Calculated properties

1. Mn₂CaP₂ (space group P3̄m1, no. 164): r2SCAN with spin–orbit coupling orbital moments (spins along a, Mn) 0.007 μB, orbital moments (spins along [0.50 1 −0.30], Mn) 0.007 μB
2. MnZr₃Sc₃As₂ (space group P6̄2m, no. 189): r2SCAN with spin–orbit coupling orbital moments (spins along c, Sc) -0.004 μB, orbital moments (spins along c, Zr) -0.003 μB, orbital moments (spins along c, Mn) -0.006 μB, orbital moments (spins along [210], Sc) -0.002 μB, orbital moments (spins along [210], Zr) -0.005 μB, orbital moments (spins along [210], Mn) -0.005 μB
3. ZnFe₉Si₂ (space group I4/mmm, no. 139): r2SCAN with spin–orbit coupling orbital moments (spins along c, Zn) -0.002 μB, orbital moments (spins along c, Si) -0.002 μB, orbital moments (spins along a, Zn) -0.002 μB, orbital moments (spins along a, Si) -0.003 μB
4. MnSrLi₂Cl₆ (space group R3, no. 146): r2SCAN with spin–orbit coupling orbital moments (spins along c, Mn) 0.004 μB, orbital moments (spins along a, Mn) 0.004 μB